We ran r2SCAN on WSi2 (C11b), (114)[1-10] symmetric tilt GB, Ru on W site (replacing the least crowded tungsten atom, one solute atom for every 0.82 nm²) (remark: not checked against measurements) and found that its E_seg relative to a substitutional site in bulk WSi2 (negative if bound) is -0.87 eV.